{"formula": "SrWN3", "sg": "P1, triclinic", "xc": "r2SCAN", "formation energy from the elements [eV per atom]": -0.8}
{"formula": "Zr5SnSb3", "sg": "P63/mcm", "xc": "r2SCAN", "net magnetization [μB per atom]": 0.0}
{"formula": "GdYCu4", "sg": "Imm2, orthorhombic", "xc": "r2SCAN", "V/N [Å³ per atom]": 18}
{"formula": "Tl2TeI6", "sg": "P4/mnc, tetragonal", "xc": "r²SCAN+rVV10", "net magnetization [μB per atom]": 0.0}
{"formula": "Bi2AuO4Br", "sg": "I4/mcm, tetragonal", "xc": "r²SCAN+rVV10", "formation energy from the elements [eV per atom]": -0.9}
{"formula": "MnPd3O6", "sg": "Cmmm, orthorhombic", "xc": "r²SCAN+U", "formation energy from the elements [eV per atom]": -1.0}
{"formula": "Hg2CdO2(SO4)", "sg": "P-1, triclinic", "xc": "HSE06", "theoretical VBM–CBM gap [eV]": 3.1}
{"formula": "BaInGaH2", "sg": "P3m1", "xc": "r2SCAN", "formation energy from the elements [eV per atom]": -0.5}
{"formula": "Te11Cl2", "sg": "C2, monoclinic", "xc": "r²SCAN+D4", "lattice energy (E_latt) [kJ/mol]": 327.9}
{"formula": "Rb2MnPdCl6", "sg": "P4/mmm, tetragonal", "case": "transition: Néel", "xc": "PBE force theorem", "Curie-Weiss temperature ΘCW from force-theorem exchange parameters [K]": -120, "magnon bandwidth from the magnetic force theorem [meV]": 419, "force-theorem magnon velocity [km s⁻¹]": 32.1}
{"formula": "Pu3Ru2In", "sg": "P4/mmm, tetragonal", "xc": "PBE", "V/N [Å³ per atom]": 22}
{"formula": "CdAlBiTe", "sg": "R3m, rhombohedral", "xc": "r2SCAN", "density ρ [g/cc]": 5.89, "formation energy with respect to competing phases [meV atom⁻¹]": 2, "crystal binding energy relative to isolated atoms [eV per atom]": 2.59}